Calculated properties

With PBEsol on HSE06 geometries, we obtain for a B-on-C substitution next to a Be-on-Si substitution in 4H-carborundum (4H polytype, charge -2, spin 1/2, on the hexagonal site of Si and the quasi-cubic site of C, about Cs symmetry, nucleus: Si with 3 C at 1.89 to 1.91 Å and 1 B at 1.91 Å, 1.91 Å from the atom with the most spin) a spin density integrated over the atom's Voronoi cell of 0.019 electrons.
With DFT-r2SCAN, we obtain for a B-on-Ga substitution next to a Ga vacancy in GaN (gallium mononitride) (charge 0, C1 symmetry, local vibrational mode: the 4th highest of 6, in a phonon gap) (remark: the ground state's spin is unsure) a mode kinetic energy fraction on the defect B of 0.23, a fractional contribution to the mode's kinetic energy from the larger contributor of 2 nitrogen atoms 1.65 Å from the defect's boron of 0.19, a modal KE fraction (N neighbour, 1.67 Å from defect B) of 0.15, a mode kinetic energy fraction on N at 1.65 Å from the defect B atom (lower value of 2 such neighbors) of 0.12, a modal KE fraction (N neighbour, 1.59 Å from defect B) of 0.12 and a tilt of the defect B atom's oscillation direction away from the c-axis of 45 deg.
Calculations on pyridine adsorbed on bare monoclinic ZrO2(001) (coverage 0.93 × 10¹⁴ cm⁻², molecular state) with rev-vdW-DF2//r2SCAN+rVV10 (remark: the surface is metastable, as it has a lower form; a bond of the surface opens) yield an adsorption energy (negative if bound) of -1.77 eV.
Calculations on the P–vacancy pair in Ge (germanium) (at the measured lattice, charge -2, spin 1/2, about Cs symmetry, nucleus: Ge with 4 Ge at 2.46 to 2.51 Å, 4.43 Å from the atom with the most spin, mean of 2 alike) with r2SCAN on HSE06 geometries (remark: probably depends on the cell's size; sensitive to the k-mesh) yield a spin density integrated over the atom's Voronoi cell of 0.016 electrons.
Calculations on a F-on-O substitution next to a Nb-on-Hf substitution in monoclinic hafnium dioxide in #14 (charge +1, spin 1/2, on the O site with 3 Hf at a mean 2.08 Å, about C1 symmetry, nucleus: O with 1 Nb at 2.14 Å and 3 Hf at 2.14 to 2.26 Å, 2.14 Å from the atom with the most spin) with DFT-HSE06 yield an isotropic hyperfine parameter a for ¹⁷O of 0.24 MHz, an axial component of the ¹⁷O hyperfine tensor, (A∥ − A_iso)/2 of -4.34 MHz, an oxygen-17 quadrupole coupling constant (QCC) of -0.96 MHz, an EFG asymmetry (Vxx − Vyy)/Vzz of 0.26, a spin density integrated over the atom's Voronoi cell of 0.032 electrons and an integrated p spin density inside the atomic PAW sphere of 0.009 electrons.
With rev-vdW-DF2, we obtain for the surface reaction Si2H6* → SiH3SiH2* + H* on silicon-terminated NbSi2(10-12) precovered with 7.8 CH3O/nm² (simulation cell of 1.53 nm² in the surface plane) (remark: not checked against measurements; the surface itself rearranges; an adsorbed state may be short-lived; it may split as it lands) an energy change of the surface reaction, each species adsorbed on its own of 0.71 eV.
With r2SCAN+rVV10, we obtain for a short-circuited capacitor of tetragonal P4mm PbZr0.5Ti0.5O3(001) with Rh-terminated RhAl(001) electrodes (17 cation planes thick, ending in (Zr,Ti)O2, ordered alloy, CsCl-type RhAl strained to fit the film, abrupt single-domain model) (remark: not checked against measurements; the electrode is strained by up to 5.2%; carriers spilled into the film in r2SCAN+rVV10, so barriers and fields reflect a pinned band edge, not the interface) a normalized out-of-plane polarization P/P_bulk in the middle of the film of 88 %.
With rev-vdW-DF2, we obtain for the reaction HCl* → Cl* + H* on Al/Rh-terminated RhAl(110) precovered with 8.9 O per nm² (1.01 nm² cell) (remark: this method missed its lab check on clean surfaces' barriers; the saddle has no imaginary mode on a rigid slab; the surface itself rearranges; may include a further rebuilding of the surface; any barrier to entering the layer is left out) an energy of the activated complex relative to the reactant in the gas phase of -0.34 eV.
Calculations on a normal Si–Si bond plus 2 extra H atoms near the interface of SiO2 with Si0.75Ge0.25(001) pseudomorphically strained to Si (located in Si0.75Ge0.25, interface 1 at a distance of 1.5 Å) with HISS (remark: one site in one model; not checked against measurements) yield an Eb relative to 2 free H atoms (positive if bound), at fixed charge q = +2 of 4.28 eV.
Calculations on a Ru-on-Al substitution in AlN (aluminium nitride) (charge -2, spin 3/2, about C3v symmetry, nucleus: Ru with 4 N at 2.16 to 2.21 Å, part of the defect and with the most spin) with r2SCAN on HSE06 geometries (remark: not checked against measurements) yield a ¹⁰¹Ru NQCC (eQV_zz/h) of 10.9 MHz.
Calculations on an interstitial W atom in Al3InP4 in #215 (alloy with ordered site occupancies) with r2SCAN with HSE06 band edges (remark: a lower state may be missing; such peaks were too low in GaN) yield a photoluminescence peak energy for radiative recombination of a valence-band hole with the defect in charge state 0 of 1.14 eV.
With optB88-vdW//rev-vdW-DF2, we obtain for the reaction Si(CH3)(CHCH2)* → SiCHCH2* + CH3* on Al/Cu-terminated η2-CuAl(001) (axes b < c < a) (remark: the same calculation in rev-vdW-DF2 missed its lab check) an Ea from the adsorbed reactant of 1.08 eV.
Calculations on the Ta(111)/wz-Al0.86B0.14N(0001)/Ta(111) heterostructure under short-circuit conditions (8 cation layers, ordered zigzag-chain alloy, bcc Ta electrodes lattice-matched to the film, monodomain) with PBEsol on r2SCAN+rVV10 geometries (remark: the same calculation in r2SCAN+rVV10 missed its lab check; an electrode reconstructed; an interface reacted; includes any change in the interface's bonding) yield a change in the interfacial barrier EC − EF on ferroelectric switching (P away from minus toward the electrode) of 0.35 eV.
With DFT-r2SCAN, we obtain for an O atom (bonded to 1 In and 3 Zn; 2.40 Å from the defect) at interstitial H (charge -1; as H on metal; nearest metals Zn at 1.6 Å, Zn at 1.8 Å, Zn at 2.2 Å, Zn at 3.3 Å and Zn at 3.3 Å) in indium zinc oxide (amorphous, 1 In per 5 Zn) (remark: such values missed their lab check; a learned potential made the glass; usually not the lowest form at this charge; includes a lasting rearrangement of the glass) a ¹⁷O quadrupolar coupling constant C_Q of 2.39 MHz and an electric-field-gradient (EFG) asymmetry η of 0.70.
Calculations on the reaction of the silicon oxynitride model cluster Si(OH)3-OSi(NH2)3 with aqueous HF2⁻ to break the Si–O bond (with 3 extra explicit water molecules and 1 M etchant, via an associative route) with ωB97M-V/SMD//B3LYP-D4 (remark: this method missed its lab check) yield a gas-phase electronic term ΔE‡_gas of the Gibbs energy of activation at 25 °C of 58.4 kJ mol⁻¹, a ΔΔG‡_solv (continuum model, 25 °C) of -18.5 kJ mol⁻¹, a ZPE correction to the activation free energy at 25 °C of -0.5 kJ mol⁻¹, a thermal enthalpy contribution to ΔG‡ at 25 °C of -1.4 kJ mol⁻¹ and an entropic component of the activation free energy (−TΔS, 25 °C) of 3.8 kJ mol⁻¹.
Calculations on the band of the bend of OH bonded to Si (mixed with the wag of CH2 bonded to C and N; the higher in wavenumber of 2 such; one mode per cell) at the reacting site after the step O-H* + SiMe3(NC4H8) → O-SiMe2(NC4H8)* + CH4 on α-cristobalite SiO2(101) with 4.9 single silanols per nm² (1.6 nm² cell) with r2SCAN+rVV10 (remark: such values missed their lab check in r2SCAN+rVV10; the product may have lower forms) yield an ω_harm of 1306 cm^-1.